[r²SCAN, of the electrons alone, at long wavelengths] Ba2SrTeO6 (R-3): optical refractive index = 1.906, birefringence = 0.013
[r²SCAN, of the electrons alone, at long wavelengths] ferroelectric lithium metatantalate (R3c): optical refractive index = 2.150, birefringence = 0.006; vs expt.: refractive index 2.175 (single crystal, at 589 nm), size of the birefringence 0.006 (single crystal, at 589 nm)
[HSE06, on the structure from r²SCAN, of the electrons alone, at long wavelengths] Cd2MnSnO6 (R3): optical refractive index = 2.218, birefringence = 0.114
[HSE06, on the structure from r²SCAN+U, of the electrons alone, at long wavelengths] LiMo2O4 (Imma): optical refractive index = 2.463, birefringence = 0.170
[HSE06, on the structure from r²SCAN+U, of the electrons alone, at long wavelengths] pyrophanite (manganese metatitanate) (R-3): optical refractive index = 2.248, birefringence = 0.175; vs expt.: refractive index 2.21 (at 589 nm, least principal value), size of the birefringence 0.27 (pyrophanite, at 589 nm)
[HSE06, on the structure from r²SCAN+U, of the electrons alone, at long wavelengths] LuVO3 (Pnma): optical refractive index = 2.169, birefringence = 0.055
[HSE06, on the structure from r²SCAN+U, of the electrons alone, at long wavelengths] Ag2NiMnO4 (P2/c): optical refractive index = 2.630, birefringence = 0.158
[r²SCAN, of the electrons alone, at long wavelengths] tetradymite (Bi2Te2S) (R-3m): optical refractive index = 4.211, birefringence = 0.950